First-principles data

tetragonal Nb$_3$Si$_2$ (100) on top of tetragonal CdGeAs$_2$ (110) by r2SCAN+rVV10 (remark: this method failed a lab check: work of separation) → ideal work of separation 2.39 J/m2
polar orthorhombic hafnia-type HfO$_2$ (110) covered by W (110) by r2SCAN+rVV10 (remark: this method failed a lab check: a work of adhesion's change between two substrates) → ideal work of separation 2.00 J/m2, work of adhesion W$_{ad}$ (at most 2γ_metal) 2.00 J/m2, Young–Dupré contact angle 119 degrees
I4/mmm In(101) on P63/mmc TlInS2(0001) by r2SCAN+rVV10 (remark: this method failed a lab check: work of separation) → ideal work of separation 0.30 J/m2
RhSi (001) covered by Os (0001) by r2SCAN+rVV10 → ideal work of separation 4.16 J/m2, work of adhesion W$_{ad}$ (at most 2γ_metal) 4.16 J/m2, Young–Dupré contact angle 82 degrees, interface spacing 1.94 Å
In(101) on RuO2(110) (rutile structure) by r2SCAN+rVV10 (remark: this method failed its lab check) → ideal work of separation 1.91 J/m2, work of adhesion W$_{ad}$ (at most 2γ_metal) 1.03 J/m2, Young–Dupré contact angle 0 degrees
tetragonal MnPt (110) on top of rhombohedral RbDyS$_2$ (0001) by r2SCAN+rVV10 (remark: this method failed a lab check: work of separation) → ideal work of separation 0.38 J/m2
cubic LaPt$_2$ (111) on top of orthorhombic Te$_2$SO$_7$ (110) by r2SCAN+rVV10 (remark: this method failed a lab check: work of separation) → ideal work of separation 3.90 J/m2
trigonal SiTe$_2$ (01-11) on top of orthorhombic PbZrO$_3$ (011) by r2SCAN+rVV10 (remark: this method failed a lab check: work of separation) → ideal work of separation 0.63 J/m2